[r2SCAN with spin-orbit coupling, by independent particles and with the shift to HSE06's gap, where absorption reaches 1 per μm] trigonal AsHgO3 [#162], gap: HSE06, wavelength: 589, thickness: 500 (remark: by direct transitions alone, 0.34 eV above the indirect gap): photon energy at which the absorption coefficient reaches 1 μm⁻¹ with spin-orbit coupling = 2.88 eV
[r2SCAN meta-GGA] triclinic O5V2 [#1]: electronic dielectric constant = 5.67, frequency of the lowest-lying optical mode = 49 cm^-1, frequency of the highest optical mode at the Γ point (LO–TO splitting included) = 1091 cm^-1, maximum principal value of the vanadium Born effective charge tensor = 9.42 e, largest principal refractive index = 2.63 [observed: O5V2 (Pmmn): electronic permittivity = 4]
[r2SCAN+rVV10, averaged at 300 K] NbSeS3 [P-1]: mean hole effective mass mh* = 1.22 mₑ
[r2SCAN meta-GGA] Ti2B2N [P63/mmc]: ΔHf = -1.36 eV/atom
[DFT (PBE)] hexagonal AsCuTe2 [#186]: electron effective mass = 0.09 mₑ
[r2SCAN with independent particles and HSE06's gap] tetragonal AuF4Na [#140], gap: HSE06, wavelength: 589, thickness: 500: variation of the optical absorption onset with polarisation = 0.05 eV, absorption coefficient at 589 nm = 0.00 per μm, ε∞ (IPA) = 2.65, Abbe number = 41.3
[r2SCAN meta-GGA] cubic NbTc [#221]: phonon-limited resistivity at 300 K along the most conductive direction (r2SCAN) = 4.25 μΩ cm, resistivity ratio of the least conductive to the most conductive direction at the r2SCAN level = 1, r2SCAN electron-phonon resistivity at 77 K in the Ziman approximation = 0.45 μΩ cm, r2SCAN relative temperature coefficient of the electron-phonon resistivity, d(ln ρ)/dT, at 300 K = 0.38 % per K, electron transport lifetime τtr at 300 K (Drude model, r2SCAN) = 32.3 fs, Drude plasma frequency calculated with r2SCAN = 5.97 eV
[r2SCAN meta-GGA] half-Heusler CuMgSb: solar absorptance of a flat surface = 57 %, −ε′/ε″ (633 nm) = 0.00, optical reflectivity at a wavelength of 633 nm = 44 %, visible light transmittance of a film 10 nm thick = 24 %, reflectance difference between polarizations at 633 nm = 0 points, intermediate principal plasma energy normalized to the largest = 1
[r2SCAN+rVV10] tetragonal BeNaP [#129]: ΔHf = -0.57 eV/atom
[r2SCAN meta-GGA] trigonal BaNNa3Sr [#156]: calculated bandgap = 0.00 eV
[phonons alone in PBEsol, with the spins held in order, at 300 K] Heusler FeRu2Sn: intrinsic (phonon-limited) resistivity ρ at 300 K = 14.86 μΩ cm, mean free path of conduction electrons at 300 K limited by lattice vibrations alone = 11.9 nm
[r2SCAN meta-GGA] triclinic F6SiSn [#1]: low-frequency dielectric constant = 28.3